First-principles data

Calculations on NaB<sub>2</sub>F<sub>7</sub> (P2<sub>1</sub>2<sub>1</sub>2, No. 18) with PBE yield a ΔE<sub>f</sub> of -2.90 eV/atom. Calculations on triclinic B₂Co₂Er (P-1, triclinic) with PBE yield a ΔE<sub>f</sub> of -0.55 eV/atom. Calculations on AcAlCl6 (R3) with r2SCAN+rVV10 yield a ΔE<sub>f</sub> of -2.31 eV/atom. Calculations on Ba<sub>2</sub>PCl (R-3m, No. 166) with PBE yield a ΔE<sub>f</sub> of -1.73 eV/atom.